Calculated properties

* HfTaC2 (space group R-3m), -2% biaxial strain in the (10-10) plane: rev-vdW-DF2 N(E) within ~0.2 eV of E_F 0.261 states/eV per atom, ⟨v_F⟩ 7.639 10⁵ m/s, ΔE vs. the undeformed cell 19.25 meV per atom, mean biaxial stress (tension positive) -13.85 GPa